Calculations on the reaction Si3H8* + F* → SiH3SiH2SiH2* + HF* on C49-TiSi2(021) with non-spin-polarized r²SCAN+rVV10//rev-vdW-DF2 in VASP (remark: the same calculation in rev-vdW-DF2 missed its lab check; these minima needn't be the lowest) yield a forward energy barrier measured from the nearest reactant-side minimum along the reaction path of 1.215 eV and a reverse activation barrier from the local minimum immediately after the transition state of 1.662 eV.
With r²SCAN with semicore states, we obtain for an O atom (bonded to 1 In, 1 Ga and 2 Zn at 1.90 to 2.18 Å) in a-InGaZnO (In:Ga:Zn = 3:2:1) (sample 7, generated by quenching, no defect introduced) (remark: such values missed their lab check; a learned potential made the glass) a ¹⁷O quadrupolar coupling constant C_Q of 1.58 MHz.
Calculations on water attack on cluster-modeled InSb (In(OH)2(H2O)-SbH2) with In-Sb bond rupture in aqueous solution (hydrolytic cleavage in neat water with 3 additional explicit waters) with ωB97M-V/SMD//B3LYP-D4 (remark: this method missed its lab check; B3LYP-D4 and ωB97M-V disagree, so the saddle may be misplaced; the metal has fewer neighbors than in many solids, so may react far more easily than its film; the metal may hold too few waters; ωB97M-V's barriers on metals are below measured ones) yield a Gibbs energy of activation at 25 °C taken as the largest increase from the reactants or any preceding minimum of 117.8 kJ mol⁻¹ and a lg(k/s⁻¹) per bond from Eyring theory in pure H2O at 25 °C of -7.8.
With HSE06, we obtain for a vacant Ga site in β-Ga2O3 (charge +1, spin 1, on the Ga site with 4 O at a mean 1.84 Å, about C1 symmetry, nucleus: O with 1 O at 1.31 Å and 1 Ga at 2.17 Å, 6.62 Å from the atom with the most spin) (remark: a lower, rearranged state exists; the state is in doubt) a smallest-magnitude principal value of the ¹⁷O hyperfine tensor of 23.0 MHz, a ¹⁷O HFC principal value Aii (second largest in magnitude) of 25.2 MHz, a ¹⁷O principal hyperfine coupling constant (largest in magnitude) of -126 MHz and a core-polarization contribution to the ¹⁷O isotropic hyperfine coupling constant of 41.8 MHz.
With PBE0-D4//rev-vdW-DF2, we obtain for solid Gd(thd)3(bipy) (molecular solid in P-1, primitive cell of 2 formula units, assumed to pack like the corresponding dysprosium compound) (remark: the same calculation in rev-vdW-DF2 missed its lab check on differences between like compounds; melting and decomposition are ignored; this method overstates metal-organics' vapor pressures, on average over tenfold) a log10 of the 25 °C saturation vapor pressure in Pa of -7.1, a log10 of the 200 °C saturation vapor pressure in Pa of 4.0, a log10 of the 250 °C saturation vapor pressure in Pa of 5.8, a log10 of the 300 °C saturation vapor pressure in Pa of 7.2 and a sublimation temperature at 1 Torr vapor pressure of 431 K.
With r²SCAN+rVV10, we obtain for a lone W adatom on 1.5% biaxially compressed Pt(111) a distance to the closest Pt atom at the transition state for the easiest surface hop of 2.31 Å, a height h at the TS of the most favorable hop, above the top atom of the clean surface of 1.61 Å, a q_Bader at the saddle point of the easiest hop of 1.09 e and an absolute value of the Hirshfeld-projected spin moment on the adatom, easiest-hop TS of 0.56 Bohr magnetons.
With PBE0-D3(BJ)//ωB97X-D3(BJ), we obtain for the product complex of the gas-phase protolysis Ta(N(CH3)2)5 + N2H4 → Ta(N(CH3)2)4(NH2NH) + HN(CH3)2 (in the singlet electronic state) (remark: not checked against measurements) an enthalpy at 298 K with respect to the infinitely separated reactants of -55.3 kJ mol⁻¹.
With r2SCAN, we obtain for an N dangling bond bonded to two Si, close to the interface of Si3N4 on polar Al0.25Ga0.75N faces (2.8 Å inside a-Si3N4, from interface 1, the metal face (0001) of Al0.25Ga0.75N against Si3N4) (remark: one site in one model; shallow levels aren't counted) a q(EF = E_VBM), Al0.25Ga0.75N of 1 e and a stable defect charge state at EF = EC of Al0.25Ga0.75N of -1 e.
With r²SCAN molecular dynamics, we obtain for one impact of a neutral 15 eV Ar atom on p(2×2)-reconstructed Si(100) (initially bare, buckled dimers) after an uptake of 10.2 Cl atoms nm⁻² (θ = 0°, impact point 0.1 Å from the topmost atom, Cl, trajectory 0.10 Å from Cl sitting 1.0 Å above the top and 1.68 Å from top-level Si, T = 0 K, depth measured downward from the host's top atom, negative above it) (remark: one trajectory, not a mean) a projectile kinetic energy Ek at time 107.2 fs of 0.01 eV, a projectile kinetic energy Ek at time 149.2 fs of 0.02 eV, a projectile kinetic energy Ek at time 233.2 fs of 0.02 eV, a projectile kinetic energy Ek at time 359.2 fs of 0.02 eV, a projectile kinetic energy Ek at time 485.2 fs of 0.03 eV and a projectile kinetic energy Ek at time 569.2 fs of 0.02 eV.
Calculations on Fe_6 cluster on an h-BN monolayer (prior to any reaction with the substrate) with HSE06+D3(BJ)//r²SCAN+rVV10 (remark: the same calculation in r2SCAN+rVV10 missed its lab check; the program warned about an electronic state) yield a heaped or upright minus flat-lying energy difference of -1.66 eV.
Calculations on Y on Al's site next to a vacancy of N in wurtzite AlN (P63mc) (charge 0, spin 1/2, about Cs symmetry, nucleus: N with 4 Al at 1.92 to 1.93 Å and 1 Y at 2.85 Å, 2.85 Å from the atom with the most spin) with HSE06 yield a PAW-sphere p spin population of the atom of 0.027 electrons.
With r²SCAN ΔSCF on HSE06 geometries, we obtain for an added S atom (bonded to 3 Al at 2.16 to 2.29 Å; 5.3 Å into the amorphous Al2O3 from the interface) at an O vacancy with added S (charge 0; 5.3 Å into the amorphous Al2O3 from the interface) in a stack of amorphous Al2O3 on amorphous InGaZnO4 (remark: atoms' shifts narrowly missed their lab check; one small model of the interface) a core-level S 2p3/2 binding energy (on a scale that puts the mean O 1s line of the amorphous Al2O3 at 531 eV, calibrated to one measured line of each element) of 161.33 eV.
With PBEsol on r²SCAN geometries, we obtain for V on Nb's site in Nb2N (P-31m) (rich limits set by the pure elements or spontaneous vacancies, ignoring other compounds) (remark: not checked against measurements) a dissolution energy of V from bulk V (Nb-rich) of 0.31 eV and a dissolution energy of V from bulk V (N-rich) of -1.30 eV.
With HSE06, we obtain for a pair made of a Hf substitutional on Y and a Si substitutional on Y in C-type O3Y2 (most stable configuration of each charge state) (remark: the pair may not be bound; its two charges lie on unlike sites or axes; not checked against measurements) a transition level ε(+2/0) measured from the VBM of 4.36 eV, a d(ET − EV)/dp, +2/0 level of 29 meV/GPa and a pressure derivative of the (+2/0) level depth below the conduction-band minimum of 0 meV/GPa.
With DD-PBE0 on HSE06 geometries, we obtain for a pair made of a Cl substitutional on O and a Sc substitutional on Zr in monoclinic O2Zr (charge +1, spin 1/2, on the O site with 3 Zr at a mean 2.09 Å, about C1 symmetry, nucleus: Sc with 6 O at 2.01 to 2.30 Å and 1 Cl at 2.41 Å, part of the defect, 2.3 Å from the atom with the most spin) (remark: this charge is never the stable one) a local spin population from Voronoi analysis of -0.006 electrons.
Calculations on lutetium-doped ZrO2 in the polar Pca2_1 phase, Lu on 6.25% of cation sites with compensating V_O on 1.56% of O sites (uniform switching through the tetragonal structure, (001) film, ε_biax = -2%, one quasirandom Zr30Lu2O63 cell) with r²SCAN+rVV10 (remark: not checked against measurements) yield a polarisation switching barrier of 31.1 meV per formula unit, an energy offset of the reversed-polarization state from the starting state, without dopant migration of 10.3 meV per formula unit and a c-axis spontaneous polarization, half the polarization change on switching of 54.7 μC cm⁻².